Computed values

Pb3HgSeTe3 (Amm2, no. 38)
functional: PBEsol
remark: without LO-TO splitting
highest phonon wavenumber at q = 0 (without LO–TO splitting): 142 cm⁻¹

WSiC2 (P3m1, no. 156)
functional: PET-OMAD-S (machine-learned potential)
remark: without LO-TO splitting
highest phonon wavenumber at q = 0 (without LO–TO splitting): 781 cm⁻¹

ordered Cs0.5K0.5F (P4/mmm, no. 123)
functional: PET-MAD-S 1.6+D3(BJ) (machine-learned potential)
remark: without LO-TO splitting
highest phonon wavenumber at q = 0 (without LO–TO splitting): 217 cm⁻¹

YNbPd (I4mm)
functional: PBEsol
remark: without LO-TO splitting
highest phonon wavenumber at q = 0 (without LO–TO splitting): 201 cm⁻¹

NiCuAl2 (P4/mmm, no. 123)
functional: PBE
remark: without LO-TO splitting
highest phonon wavenumber at q = 0 (without LO–TO splitting): 341 cm⁻¹

ordered ZnSe0.5Te0.5 (P3m1, no. 156)
functional: MACE-MPA-0 (machine-learned potential)
remark: without LO-TO splitting
highest phonon wavenumber at q = 0 (without LO–TO splitting): 190 cm⁻¹

Co2PtAl (Pmmm, no. 47)
functional: PBEsol
remark: without LO-TO splitting
highest phonon wavenumber at q = 0 (without LO–TO splitting): 331 cm⁻¹

WMoN2 (P3m1)
functional: LDA
remark: without LO-TO splitting
highest phonon wavenumber at q = 0 (without LO–TO splitting): 635 cm⁻¹

Hg2AsI (R3m, no. 160)
functional: PET-OMAD-S (machine-learned potential)
remark: without LO-TO splitting
highest phonon wavenumber at q = 0 (without LO–TO splitting): 197 cm⁻¹

MgCdZn2O4 (Cm)
functional: PBEsol
remark: without LO-TO splitting
highest phonon wavenumber at q = 0 (without LO–TO splitting): 527 cm⁻¹

MnFeNi (P3m1)
functional: PBEsol
remark: without LO-TO splitting
highest phonon wavenumber at q = 0 (without LO–TO splitting): 343 cm⁻¹

PtNiCu2 (C2/m, no. 12)
functional: EAM (force field)
remark: without LO-TO splitting
highest phonon wavenumber at q = 0 (without LO–TO splitting): 285 cm⁻¹

PdSeS (P2_1/c, no. 14)
functional: PET-OMAD-S (machine-learned potential)
remark: without LO-TO splitting
highest phonon wavenumber at q = 0 (without LO–TO splitting): 435 cm⁻¹

RuNiAl3 (I4mm, no. 107)
functional: PBEsol
remark: without LO-TO splitting
highest phonon wavenumber at q = 0 (without LO–TO splitting): 426 cm⁻¹

Fe2PBr (P4mm)
functional: PBE+D3(BJ)
remark: without LO-TO splitting
highest phonon wavenumber at q = 0 (without LO–TO splitting): 360 cm⁻¹

CoNiGeSi (P4mm, no. 99)
functional: PET-OMat-S (machine-learned potential)
remark: without LO-TO splitting
highest phonon wavenumber at q = 0 (without LO–TO splitting): 356 cm⁻¹

La4BiSb (I4mm, no. 107)
functional: SevenNet-0 (machine-learned potential)
remark: without LO-TO splitting
highest phonon wavenumber at q = 0 (without LO–TO splitting): 107 cm⁻¹

PdNi5 (C2/m, no. 12)
functional: EAM (force field)
remark: without LO-TO splitting
highest phonon wavenumber at q = 0 (without LO–TO splitting): 300 cm⁻¹

Rb2KScH6 (Fm-3m, no. 225)
functional: PBE
remark: without LO-TO splitting
highest phonon wavenumber at q = 0 (without LO–TO splitting): 1396 cm⁻¹

InGaS3 (Cm, no. 8)
functional: PET-OMat-S (machine-learned potential)
remark: without LO-TO splitting
highest phonon wavenumber at q = 0 (without LO–TO splitting): 373 cm⁻¹

TiMoN2 (P-3m1)
functional: PBE
remark: without LO-TO splitting
highest phonon wavenumber at q = 0 (without LO–TO splitting): 593 cm⁻¹

ordered In0.2Ga0.4Al0.4As (R3m, no. 160)
functional: LDA
remark: without LO-TO splitting
highest phonon wavenumber at q = 0 (without LO–TO splitting): 371 cm⁻¹

ordered Ga0.8Al0.2Sb (R3m, no. 160)
functional: PBE
remark: without LO-TO splitting
highest phonon wavenumber at q = 0 (without LO–TO splitting): 310 cm⁻¹

ordered In0.5Al0.5P0.5Sb0.5 (P3m1, no. 156)
functional: PET-OMat-S (machine-learned potential)
remark: without LO-TO splitting
highest phonon wavenumber at q = 0 (without LO–TO splitting): 395 cm⁻¹

NbW6 (C2/m, no. 12)
functional: PET-OMat-S (machine-learned potential)
remark: without LO-TO splitting
highest phonon wavenumber at q = 0 (without LO–TO splitting): 243 cm⁻¹

TaNb2 (Fmmm)
functional: PBE
remark: without LO-TO splitting
highest phonon wavenumber at q = 0 (without LO–TO splitting): 157 cm⁻¹

MoCrSi2 (P2_1, no. 4)
functional: SevenNet-0 (machine-learned potential)
remark: without LO-TO splitting
highest phonon wavenumber at q = 0 (without LO–TO splitting): 336 cm⁻¹

CaAgCoAs2 (I-4m2, no. 119)
functional: SevenNet-l3i5 (machine-learned potential)
remark: not the ground state; without LO-TO splitting
highest phonon wavenumber at q = 0 (without LO–TO splitting): 218 cm⁻¹

ordered In0.5Ga0.5S0.5Se0.5 (R3m, no. 160)
functional: LDA
remark: without LO-TO splitting
highest phonon wavenumber at q = 0 (without LO–TO splitting): 311 cm⁻¹

Ti3MoN2 (Imm2, no. 44)
functional: PET-MAD-S 1.6 (machine-learned potential)
remark: without LO-TO splitting
highest phonon wavenumber at q = 0 (without LO–TO splitting): 668 cm⁻¹

TiTaGe2Si2 (F222)
functional: PET-OMat-S (machine-learned potential)
remark: without LO-TO splitting
highest phonon wavenumber at q = 0 (without LO–TO splitting): 359 cm⁻¹

Pb3S2Se (Imm2, no. 44)
functional: PET-OMAD-S (machine-learned potential)
remark: doubtful; without LO-TO splitting
highest phonon wavenumber at q = 0 (without LO–TO splitting): 177 cm⁻¹